Computed values

tetragonal VGeSi (No. 107)
functional: GGA-PBEsol
formation energy: -0.3 eV/atom

orthorhombic PdNiTi4 (No. 65)
functional: HSE
formation energy: -0.4 eV/atom

Sr2ZnSi (Amm2)
functional: DFT-LDA
formation energy: -0.3 eV/atom

orthorhombic PdPtZr2 (No. 65)
functional: GGA-PBEsol
formation energy: -0.8 eV/atom

cubic ordered ScSe0.75S0.25 (No. 221)
functional: r²SCAN
formation energy: -1.9 eV/atom

orthorhombic PdO2F (No. 20)
functional: MS-PBEl
formation energy: -0.4 eV/atom

orthorhombic LiHSe (No. 40)
functional: GGA-PBEsol
formation energy: -0.6 eV/atom

rhombohedral InAl3Zn2O8 (No. 166)
functional: RPA@r²SCAN
formation energy: -2.6 eV/atom

monoclinic InB3P4 (No. 8)
functional: DFT-LDA
remark: doubtful: it includes the strain energy of another functional's geometry
formation energy: -0.1 eV/atom

tetragonal GaZn2AuY (No. 119)
functional: HSE
formation energy: -0.5 eV/atom

BaSrCuGe (R3m)
functional: r²SCAN
formation energy: -0.4 eV/atom

tetragonal GaLiSe2 (No. 115)
functional: HSE
formation energy: -1.0 eV/atom

Ir2CuAl (Fm-3m)
functional: RPA@r²SCAN
formation energy: -0.4 eV/atom

rhombohedral Al2B3P4N (No. 160)
functional: PET-OMAD-S (machine-learned potential)
formation energy: -0.1 eV/atom

orthorhombic NbTa2MoC4 (No. 47)
functional: GGA-PBEsol
formation energy: -0.5 eV/atom

trigonal RuOsSrO6 (No. 149)
functional: LAK
remark: doubtful: it includes the strain energy of another functional's geometry
formation energy: -1.7 eV/atom